Computed values

| crystal | space group | case | functional | remark | density of states within about 0.2 eV of the Fermi level [states/eV per atom] |
|---|---|---|---|---|---|
| Zr4CN3 | P4/mmm | (110) surface, 6.9 Å film | HSEsol | doubtful | 0.182 |